Simulation summary

According to DFT (r2SCAN), Ca4PSbBr2 [P2/m] has a lowest optical phonon frequency at Γ (imaginary shown as negative) of 33.73 cm-1.

At the DFT (r2SCAN) level, rhombohedral Li₄PbSb₂ [R3̄m, rhombohedral] shows a lowest optical phonon frequency at Γ (imaginary shown as negative) of 45.88 cm-1.

According to hybrid DFT (HSE06), tetragonal TiV₂N [P4/nmm, tetragonal] has a lowest optical phonon frequency at Γ (imaginary shown as negative) of 73.79 cm-1.

At the DFT (r2SCAN) level, rhombohedral Ca₂Rh₃Zn [R3̄m, rhombohedral] shows a lowest optical phonon frequency at Γ (imaginary shown as negative) of 89.34 cm-1.